Calculated properties

P42/nmc-phase HfO₂ whose cation sites are 6.25% Y and whose O sites are 1.56% vacant, the vacancies compensating the dopant (Hf₃₀Y₂O₆₃ SQS supercell, one configuration, matched to the polar phase's (111) plane at +1% biaxial strain, own lowest-energy orientation) was studied in r2SCAN+rVV10 (remark: the tetragonal cell is distorted, and is tetragonal only on average), where its CN_eff(Y) equals 7.5, its mean Y bond length equals 2.315 Å, its CN_eff(Hf) equals 6.5, its mean Hf bond length equals 2.132 Å, its CN_eff(O) equals 3.3 and its mean O bond length equals 2.141 Å.